Simulation summary

Task: estimate the GGA-PBEsol result for Pca2₁ HfO2 with 6.25% Nd on cation sites, compensated by vacancies on 1.56% of O sites (ε_biax = 0%, (001) film, one Hf30Nd2O63 SQS, monodomain, axes: 1 long, 3 along P (P = 0 in fluorite)) (remark: not checked against measurements).
Answer: C11 359 GPa, C22 369 GPa, C33 366 GPa, C23 124 GPa, C13 113 GPa and C12 142 GPa

Q: What does r²SCAN give for the H–vacancy complex (H_i–Vac_Ge) in quartz-type germanium oxide (charge -3, C1 symmetry, local vibrational mode: the 2nd highest of 3, a bend or wag of H across its bond to O)?
A: The ¹⁶O → ¹⁸O isotope shift of the harmonic frequency for an O atom 1.05 Å from the defect H atom is -1.9 1/cm.

Task: estimate the r²SCAN result for cleavage through a sheet of Ru on Ti sites in the (100) plane of titanium(III) nitride in Fm-3m (Ru coverage 2.79 nm⁻², i.e. 1 per 4 surface primitive cells, neutral supercell, 2.12 Å interplanar spacing at the cut, both fracture faces terminated by Ti and N) (remark: not checked against measurements; may depend on the slab's thickness).
Answer: relaxed ΔW_sep per Ru atom (bulk-to-surface E_seg, negative if embrittling) -0.51 eV, relative shift of the relaxed separation work from the pure-crystal value -7.7 % and relaxed work of separation W_sep (both surfaces combined) 2.73 J m-2

Q: What does DD-r2SCAN + one-dimensional multiphonon theory with HSE06 coupling give for Bi on Zn's site in wurtzite ZnO in P63mc (net spin 1 μB at charge +2 and 0 μB at charge +1) (remark: other routes probably dominate; depends on where the coupling is taken; such values missed their lab check badly, and real capture can be far faster)?
A: The direct non-radiative multiphonon capture cross-section for holes at 300 K, defect initially in charge state +1 is 7.6e-20 cm².

Q: What does r2SCAN+rVV10//rev-vdW-DF2 give for the reaction Al(hfac)(CH3)2* → Al(hfac)(CH3)* + CH3* on Rh(100) (hfac: hexafluoroacetylacetonate) (remark: this method puts whole depositions too far uphill)?
A: The ΔE_r (each adsorbed species calculated separately) is -0.61 eV.

Q: What does ωB97M-V/SMD//B3LYP-D4 give for the third transition state in the aqueous cleavage of the Si-C bond of SiF3-CH2F (a cluster model of a low-k film, as made or after a plasma) by F⁻ (3 further explicit waters, etchant at 1 mol/L, associative path; at this point: Si-C breaks and H transfer)?
A: The Si-C Wiberg bond order (bond to the leaving group) is 0.27, the IAO atomic charge at the Si centre is 1.99 e and the IAO partial charge of the leaving carbon atom is -0.39 e.

Task: estimate the ωB97X-D3(BJ) result for the reactant complex of the gas-phase ligand exchange RhCl3 + Si(CH3)3(N(CH3)2) → Rh(N(CH3)2)Cl2 + SiCl(CH3)3 (S = 0).
Answer: Rh–C bond length (additional bond between the reactants) 2.54 Å, Mayer bond order of the additional Rh–C bond between the two reactants 0.22, Rh–H bond length (additional bond between the reactants) 2.03 Å, Mayer bond order of the additional Rh–H bond between the two reactants 0.14 and net charge of the first reactant fragment from Hirshfeld population analysis -0.41 e

Q: What does LAK ΔSCF on r2SCAN geometries give for a random atom in amorphous Ga-Zn oxide (Ga:Zn = 5:1) (defect-free) (remark: not checked against measurements; a learned potential made the glass)?
A: The site-averaged Ga 2p CLS (16 sites, site BE minus mean Ga BE in the defect-free film) is -0.07 eV, the Ga 2p binding energy minus its mean over Ga atoms in the defect-free film, lowest of 16 sites is -0.41 eV, the ΔBE(Ga 2p) relative to the Ga mean in the defect-free film (max of 16 sites) is 0.41 eV, the 1-standard-deviation spread of the Ga 2p XPS chemical shift over 16 sites is 0.24 eV, the average Ga 2p binding energy shift of the 6 Ga atoms coordinated by 4 O, with respect to the Ga average in the defect-free film is -0.01 eV and the average Ga 2p binding energy shift of the 10 Ga atoms coordinated by 5 O, with respect to the Ga average in the defect-free film is -0.11 eV.

Task: estimate the optB86b-vdW result for a bilayer of GaSe-type Ga2SSe (S-Ga-Ga-Se from the bottom) on SnS2 in AbC AccA stacking (registry given bottom first, anions in caps, strained to a shared lattice constant a) (remark: not checked against measurements; sensitive to the choice of valence shells).
Answer: interlayer distance between facing atomic planes 3.053 Å

Task: estimate the ωB97M-V/SMD//B3LYP-D4 result for the acid-assisted hydrolytic rupture of the Si–Br bond in Si(SiH3)3–Br (a cluster mimicking halogen-etched silicon) by the H3O⁺ ion in aqueous media (associative attack at 1 molar etchant, with 4 more water molecules included explicitly) (remark: this method missed its lab check; probably too high, as the hydronium must stay beside the bond).
Answer: reactant complex (RC) electronic energy relative to infinitely separated reactants -29.6 kJ mol⁻¹, electronic energy of INT (adduct) relative to infinitely separated reactants -30.7 kJ mol⁻¹, electronic energy ΔE_el of the second TS (H transfer with rupture of the Si–Br bond) referenced to the infinitely separated reactants -19.4 kJ mol⁻¹ and electronic energy of the post-reactive complex measured from the reactants at infinite separation -18.7 kJ mol⁻¹

Q: What does HISS give for vanadium (V, which isn't a vacancy) on Si's site in 3C-SiC in F-43m (net spin 1 μB at charge 0 and 2 μB at charge -1) (remark: such values missed their lab check)?
A: The E(q = 0, R_eq of q = -1) − E(q = 0, R_eq of q = 0) is 0.42 eV, the S (q = 0, from the q = -1 geometry) is 4.7, the effective phonon energy at charge 0, 0/-1 configuration coordinate is 83 meV, the E(q = -1, R_eq of q = 0) − E(q = -1, R_eq of q = -1) is 0.42 eV, the S (q = -1, from the q = 0 geometry) is 4.8 and the effective phonon energy at charge -1, 0/-1 configuration coordinate is 82 meV.

Q: What does HSE06 + a hydrogenic model with r2SCAN's band mass give for an Y-for-Pb substitution (YPb) in B1 lead monoselenide (remark: spin-orbit coupling matters here, and is left out; this method missed its lab check)?
A: The ε(+/0) − E_v is 0.72 eV and the E_c − ε(+/0) is 0.00 eV.